DFT results

- cubic YIr2(110)/orthorhombic Rb2ZnCl4(010): r2SCAN+rVV10 shortest distance across 2.42 Å, interface dipole 0.40 eV
- cubic TmAu(100)/tetragonal ZnGeP2(100): r2SCAN+rVV10 shortest distance across 2.56 Å, interface dipole -0.66 eV
- bcc Ta(110)/tetragonal SrTiN2(001): r2SCAN+rVV10 shortest distance across 2.09 Å, interface dipole 3.73 eV
- cubic LaNi2(100)/spinel ZnAl2S4(100): r2SCAN+rVV10 shortest distance across 2.38 Å, interface dipole -2.03 eV
- I41/amd Mo2N(001) on Fmmm Cs2P3(001): r2SCAN+rVV10 shortest distance across 3.38 Å, interface dipole 2.26 eV
- I4/mmm MoSi2(101) on P4/mmm Ca3BN3(110): r2SCAN+rVV10 shortest distance across 1.75 Å, interface dipole 3.05 eV
- cubic PdCu3(110)/rhombohedral KDyS2(10-11): r2SCAN+rVV10 shortest distance across 2.17 Å, interface dipole 1.51 eV
- orthorhombic HfSi(110)/cubic GaAs(100): r2SCAN+rVV10 shortest distance across 2.31 Å, interface dipole -1.51 eV
- cubic FeNi3(110)/cubic Ag2O(110): r2SCAN+rVV10 shortest distance across 1.79 Å, interface dipole -0.12 eV
- tetragonal MoO2(100)/wurtz-stannite Cu2HgSiS4(010): r2SCAN+rVV10 shortest distance across 2.06 Å, interface dipole 0.50 eV
- cubic PrB6(111)/hexagonal AuSn(0001): r2SCAN+rVV10 shortest distance across 2.17 Å
- I4/mmm WSi2(001) on Fm-3m LuN(100): r2SCAN+rVV10 shortest distance across 1.84 Å, interface dipole 2.09 eV
- fluorite-type NiSi2(110)/tetragonal ZnSiAs2(110): r2SCAN+rVV10 shortest distance across 2.39 Å, interface dipole 0.23 eV
- cubic LaRh2(111)/rhombohedral Al2O3(0001): r2SCAN+rVV10 shortest distance across 2.57 Å, interface dipole -1.03 eV
- rock-salt TbTe(100)/tetragonal K2MgH4(001): r2SCAN+rVV10 shortest distance across 2.19 Å, interface dipole 2.41 eV
- hexagonal TaB2(10-11)/hexagonal Li3P(10-10): r2SCAN+rVV10 shortest distance across 1.99 Å, interface dipole 1.93 eV
- Cmcm LaRh(111) on F-43m InAs(110): r2SCAN+rVV10 shortest distance across 2.55 Å, interface dipole -1.04 eV
- Pmmn CuTe(001) on Fm-3m HoN(100): r2SCAN+rVV10 shortest distance across 3.32 Å, interface dipole 1.17 eV
- bcc W(100)/SiO2(001) (I-42d): r2SCAN+rVV10 shortest distance across 2.06 Å, interface dipole -2.14 eV
- tetragonal Zr3Te(110)/cubic GaN(110): r2SCAN+rVV10 shortest distance across 1.97 Å, interface dipole -0.66 eV
- orthorhombic ScSi(001)/hexagonal GaN(10-10): r2SCAN+rVV10 shortest distance across 1.76 Å, interface dipole -0.33 eV
- monoclinic TaSb2(20-1)/Ruddlesden-Popper Ba2ZrS4(001): r2SCAN+rVV10 shortest distance across 2.49 Å, interface dipole 1.38 eV
- P4/mmm CoPt(001) on F-43m InP(100): r2SCAN+rVV10 shortest distance across 2.31 Å, interface dipole -0.72 eV
- tetragonal Ti5Si4(101)/cubic BP(110): r2SCAN+rVV10 shortest distance across 2.10 Å, interface dipole -0.64 eV